Computed values

## Al₂FeMn (space group P4/mmm, No. 123), (100) plane strained biaxially by +1%
HSE06 results
N(E) within ~0.2 eV of E_F: 0.316 states/eV per atom
spin polarization ratio near the Fermi energy: -35.68 %
largest single-site spin moment (m_max): 3.614 μ_B
strain energy: -16.14 meV per atom
average in-plane stress (tensile positive): -4.109 GPa

## Ti₂ZrSi₂ (space group P4/mbm, No. 127)
r2SCAN results
N(E) within ~0.2 eV of E_F: 0.738 states/eV per atom

## ZnNiY₂ (space group P4/mmm, No. 123), in the Y₂AuZn lattice
PBEsol results
N(E) within ~0.2 eV of E_F: 0.654 states/eV per atom
mean Fermi velocity ⟨v_F⟩: 4.553 10⁵ m/s

## Ru₂Al₃ (space group P3̄m1, No. 164)
AM05 results
N(E) within ~0.2 eV of E_F: 0.380 states/eV per atom

## rock-salt chromium monocarbide, (110) plane strained biaxially by -0.8%
PBEsol results
N(E) within ~0.2 eV of E_F: 1.076 states/eV per atom
mean Fermi velocity ⟨v_F⟩: 2.807 10⁵ m/s
spin polarization ratio near the Fermi energy: 36.63 %
largest single-site spin moment (m_max): 0.655 μ_B
strain energy: 1.728 meV per atom
average in-plane stress (tensile positive): -4.204 GPa

## GaAlIn₂S₄ (space group I4̄2m, No. 121)
PBEsol results
N(E) within ~0.2 eV of E_F: 0.062 states/eV per atom

## Al₂Zn₄Ag (space group C2/m, No. 12)
LDA results
remark: doubtful
N(E) within ~0.2 eV of E_F: 0.335 states/eV per atom

## famatinite-type Cu₃SbSe₄
vdW-DF3-opt1 results
N(E) within ~0.2 eV of E_F: 0.353 states/eV per atom

## Ni5Sn (space group R32)
mBEEF results
N(E) within ~0.2 eV of E_F: 1.278 states/eV per atom

## AuSb (space group P6₃/mmc, No. 194)
PBEsol results
N(E) within ~0.2 eV of E_F: 0.383 states/eV per atom
mean Fermi velocity ⟨v_F⟩: 8.662 10⁵ m/s
direction-averaged Drude plasma frequency: 8.022 eV
ω_p (basal plane): 7.852 eV
c-axis Drude plasma frequency: 8.351 eV
mean ρ_0 × λ over crystal directions: 9.270 10⁻¹⁶ Ω m²

## CaMnRhP2 (space group I-4m2), -0.5% uniaxial strain along [100]
LDA results
N(E) within ~0.2 eV of E_F: 0.433 states/eV per atom
strain energy: 0.294 meV per atom
uniaxial stress (+ tensile, − compressive): -1.245 GPa

## AlWNb₂ (space group Fm3̄m, No. 225)
r2SCAN results
N(E) within ~0.2 eV of E_F: 1.063 states/eV per atom
mean Fermi velocity ⟨v_F⟩: 2.832 10⁵ m/s
direction-averaged Drude plasma frequency: 4.432 eV
mean ρ_0 × λ over crystal directions: 8.650 10⁻¹⁶ Ω m²